Simulation summary

When a neutral strontium monovacancy (V_Sr) (site 1 of 2) in potassium strontium indium bromide KSr2InBr6 (R3) (30-atom cell) is calculated with HISS, the computed largest spacing between adjacent energy levels near the Fermi level is 2.966 eV and the computed HOMO-LUMO energy gap ΔEHL is 2.966 eV.